First-principles data

According to HSE06 hybrid DFT, rhombohedral ZnK2Cs2P2 (space group R-3m, #166) has a computed band gap of 1.61 eV.